Calculated properties

ordered Cd0.5Zn0.5SnSb2 (I-4m2) was studied in r2SCAN+rVV10, where its formation energy equals 0.08 eV per atom.